DFT results

formula, symmetry, functional, electron effective mass [m_e]
PbCu2O2, C2/c, r2SCAN, 0.43